DFT results

compound  case  theory  Bader charge on Al [e]  net Bader charge of all ligands [e]  Δz of the Al atom (positive outward) [Å]  shortest aluminum–surface bond length [Å]  number of remaining Al–surface bonds
α-AlF3(01-12) with one added AlF3 unit  added Al atom (originally bonded to 5 F) carrying 3 OiPr (the surface has 3 F fewer), 1.92 nm² cell  r2SCAN+rVV10  2.61  -2.45  -0.05  1.92  1